Formula; Symmetry; Method; Remark; Result
Ag₂MgNiF₆; Fm3̄m; r²SCAN+U; has imaginary modes; "minimum phonon frequency (negative if imaginary) -123 cm^-1; high-frequency edge of the phonon DOS 597 cm^-1; highest zone-center longitudinal optical phonon frequency 582 cm^-1"
NaCuTe; P4/nmm; r2SCAN; has imaginary modes; "minimum phonon frequency (negative if imaginary) -31 cm^-1; high-frequency edge of the phonon DOS 183 cm^-1; highest zone-center longitudinal optical phonon frequency 182 cm^-1"
Tl₃ScF₆; Fm3̄m; r2SCAN; has imaginary modes; "minimum phonon frequency (negative if imaginary) -102 cm^-1; high-frequency edge of the phonon DOS 536 cm^-1; highest zone-center longitudinal optical phonon frequency 533 cm^-1"
CsNbB₂O₆; Pmn2₁; r2SCAN; has imaginary modes; "minimum phonon frequency (negative if imaginary) -20 cm^-1; high-frequency edge of the phonon DOS 1523 cm^-1; highest zone-center longitudinal optical phonon frequency 1523 cm^-1"
Sr₂CaWN₄; Pmn2₁; r2SCAN; has imaginary modes; "minimum phonon frequency (negative if imaginary) -10 cm^-1; high-frequency edge of the phonon DOS 896 cm^-1; highest zone-center longitudinal optical phonon frequency 891 cm^-1"
K₂UGeO₆; P4₂/m; r2SCAN; has imaginary modes; "minimum phonon frequency (negative if imaginary) -25 cm^-1; high-frequency edge of the phonon DOS 881 cm^-1; highest zone-center longitudinal optical phonon frequency 870 cm^-1"
C4H8Cl3MnN; Cmc21; r²SCAN+rVV10; has imaginary modes; "minimum phonon frequency (negative if imaginary) -85 cm^-1; high-frequency edge of the phonon DOS 3396 cm^-1; highest zone-center longitudinal optical phonon frequency 3396 cm^-1"
Ga₂NpF₆; P3̄m1; r²SCAN+rVV10; has imaginary modes; "minimum phonon frequency (negative if imaginary) -37 cm^-1; high-frequency edge of the phonon DOS 543 cm^-1; highest zone-center longitudinal optical phonon frequency 542 cm^-1"
In2WO4; P-3m1; r²SCAN+U; has imaginary modes; "minimum phonon frequency (negative if imaginary) -77 cm^-1; high-frequency edge of the phonon DOS 938 cm^-1"
Bi₄SiTe₇; P3̄m1; r²SCAN+rVV10; has imaginary modes; "minimum phonon frequency (negative if imaginary) -25 cm^-1; high-frequency edge of the phonon DOS 226 cm^-1; highest zone-center longitudinal optical phonon frequency 226 cm^-1"
Sr₂CoO₃Cl; P2₁/m; r²SCAN+U; has imaginary modes; "minimum phonon frequency (negative if imaginary) -233 cm^-1; high-frequency edge of the phonon DOS 662 cm^-1; highest zone-center longitudinal optical phonon frequency 645 cm^-1"
BaNb₂O₆ (barium metaniobate); P3̄1m; r2SCAN; has imaginary modes; "minimum phonon frequency (negative if imaginary) -94 cm^-1; high-frequency edge of the phonon DOS 753 cm^-1"